Calculated properties

Gallium at the germanium position in a sheet of GeSb₂Te₄ (sublattice concentration 1/4) was studied in LDA (remark: doubtful: it includes the strain energy of another functional's geometry), where its ΔE_sub equals -0.02 eV. Within PBE, aluminum at the nickel position in YNi₂Si₂ (yttrium nickel silicide) [I4/mmm] (sublattice concentration 1/10) is found to have a ΔE_sub of 0.66 eV. Sulfur at the phosphorus position in Ca₂SnPCl₃ [P4/mmm] (sublattice concentration 1/4) was studied in PET-OMat-S (machine-learned potential), where its ΔE_sub equals -0.92 eV. Zirconium at the niobium position in HfNbCN [R3m] (sublattice concentration 1/7) was studied in PET-OMat-S (machine-learned potential), where its ΔE_sub equals -1.31 eV. Within SevenNet-0 (machine-learned potential), germanium at the aluminum position (site 1 of 6) in Ta-Nb-W-Al compound Ta₂NbWAl₁₂ [Pmmm] (sublattice concentration 1/24) is found to have a ΔE_sub of 0.37 eV. Mo substituting for Hf (next to 3 C and 3 N) in Hf2CN [R-3m] (under -0.5% of biaxial strain in the (0001) plane ({111} on the underlying cubic axes), 1 in 16) was studied in PBE (remark: doubtful: it includes the strain energy of another functional's geometry), where its ΔE_sub equals 2.55 eV. Silicon at the aluminum position in TlAlF₄ (thallium aluminum fluoride) [I4/mcm] (sublattice concentration 1/4) was studied in SevenNet-l3i5 (machine-learned potential), where its ΔE_sub equals 2.88 eV. Within PBEsol, vanadium at the titanium position in rhombohedral BaTiO₃ [R3m] (+1% biaxial strain in the (0001) plane, 1/7 doping) is found to have a ΔE_sub of 2.52 eV.